{"compound": "Bi₂ErK₃Te₆", "space_group": "C2/m, no. 12", "method": "r2SCAN+rVV10 shifted to the HSE06 gap", "long-wavelength index of refraction": 3.02, "ion-clamped dielectric constant": 9.12, "refractive index at 589 nm": 3.75, "double refraction at long wavelengths": 0.363, "optical anisotropy Δn (589 nm)": 0.846, "optical absorption edge at 1 μm⁻¹ (direct transitions only) [eV]": 2.46}
{"compound": "Y2InTe4", "space_group": "Fd-3m", "method": "HSE06 hybrid DFT", "theoretical band-gap energy [eV]": 0.00}
{"compound": "HfRh4Zn2Al", "space_group": "P4/mmm", "method": "r2SCAN meta-GGA", "imaginary part of the dielectric constant due to interband transitions at 0.5 eV": 28, "imaginary part of the dielectric constant due to interband transitions at 0.75 eV": 26, "imaginary part of the dielectric constant due to interband transitions at 1 eV": 25, "imaginary part of the dielectric constant due to interband transitions at 1.25 eV": 23, "imaginary part of the dielectric constant due to interband transitions at 1.5 eV": 24, "imaginary part of the dielectric constant due to interband transitions at 2 eV": 18}
{"compound": "Bi2NiO6", "space_group": "Pnnm", "method": "r2SCAN+U", "magnetization M [μB/atom]": 0.00}